Simulation summary

Formula & Symmetry & Theory & Remark & Result & measured \\
\hline
P4mm BaTiO3(100) on Fm-3m SrSe(100) & - & r2SCAN+rVV10 & - & shortest interatomic distance across the interface 2.52 Å & - \\
BiMgNi2O6 & R3 & r2SCAN+rVV10 & - & rigidity modulus 69 GPa; Young's modulus (Y) 182 GPa & - \\
I-42d CuInTe2(110) on I-42d AgAlTe2(110) & - & r2SCAN+rVV10 & - & separation work 0.890 J m-2; shortest interatomic distance across the interface 2.60 Å; interface dipole -0.0733 eV & - \\
2D heterostructure MoS$_2$/MoTeS & - & HSE06 with r2SCAN's spin-orbit shift & - & computed band gap E$_g$ of the bottom layer 1.49 eV; computed band gap E$_g$ of the top layer 2.07 eV & - \\
rhombohedral Ga$_2$O$_3$(01$\bar{1}$2) on top of Si(110), coincidence cell 2 & - & r2SCAN+rVV10 with HSE06 band edges & - & valence band step from the substrate to the film -3.75 eV; conduction band step from the substrate to the film -0.228 eV & the interface of Si with Ga2O3 (amorphous): valence band offset = 3.5 eV (Si's edge is the higher, amorphous Ga2O3, by PLD, XPS Kraut method), conduction band offset = 0.2 eV (Ga2O3's edge is the higher, amorphous Ga2O3, by PLD, XPS Kraut method) \\
CaBe2Ge2-type YIr$_2$Si$_2$ & - & r2SCAN, for its lowest face & - & specific surface energy 1.75 J m-2; Φ 4.33 eV & - \\
ThO$_2$(111)/GaAs(111)B, coincidence cell 2 & - & r2SCAN+rVV10 & - & separation work 0.971 J m-2; shortest interatomic distance across the interface 1.81 Å; interface dipole -0.809 eV & - \\
ML SnS$_2$ supported on W(100) & - & r2SCAN+rVV10 with HSE06 band edges & the sheet didn't stay whole; this method failed a lab check: a barrier's change between two contacts, against spectra & n-type barrier height 0.849 eV; p-type barrier height 1.61 eV & - \\
2D heterostructure MgCl$_2$/MoSeTe & - & HSE06 with r2SCAN's spin-orbit shift & - & computed band gap E$_g$ of the bottom layer 1.59 eV; computed band gap E$_g$ of the top layer 7.44 eV & - \\
Fe$_3$Al$_2$Si$_4$(010)/Cu(110) & - & r2SCAN+rVV10 & - & separation work 3.83 J m-2; shortest interatomic distance across the interface 2.44 Å; Φ(film) − Φ(substrate) -0.380 eV & - \\
CdAs$_2$(110) on top of Ta$_2$O$_5$(100) & - & r2SCAN+rVV10 with HSE06 band edges & - & valence band step from the substrate to the film 4.44 eV; conduction band step from the substrate to the film 0.664 eV & - \\
PdTe$_2$(0001)/Rb$_2$TeCl$_6$(111) & - & r2SCAN+rVV10 & this method failed a lab check: work of separation & separation work 0.239 J m-2 & - \\